DFT results

formula & system & functional & remark & single-step enthalpy of the transition state relative to separated reactants at 298 K [kJ/mol] \\
\hline
gas-phase reaction Co(acac)3 + H2 → CoH(acac)2 + Hacac & acac: acetylacetonato & r2SCAN-D4//PBE0-D3(BJ) & not checked against measurements; oxidative addition wasn't searched & 173.9 \\